Computed values

Within binary-encounter-Bethe (BEB) theory on G0W0 levels//ωB97X-D3(BJ), gaseous NiCl(NH2) (name: amidochloronickel) (remark: not checked against measurements) is found to have a 12 eV total electron ionisation (EI) cross-section of 0.357 Å², a 15 eV total electron ionisation (EI) cross-section of 1.50 Å², a 20 eV total electron ionisation (EI) cross-section of 3.39 Å², a 30 eV total electron ionisation (EI) cross-section of 6.07 Å², a 50 eV total electron ionisation (EI) cross-section of 8.54 Å² and a 70 eV total electron ionisation (EI) cross-section of 9.28 Å².

A C atom (bonded to H and 2 C, and to Mo of the surface; C-C 1.43 to 1.45 Å, C-surface Mo 2.20 Å; one of 2 alike) of intact adsorbed pyridine on bare (110)-oriented molybdenum surface (adsorption density 0.89 nm⁻²) was studied in RPBE ΔSCF on r2SCAN+rVV10 geometries (remark: not checked against measurements), where its core-level C 1s binding-energy shift (relative to C bonded to H and 2 C in gaseous pyridine, the lower in binding energy of 2 such, after adding the adsorbate-free surface's work function) equals -2.18 eV.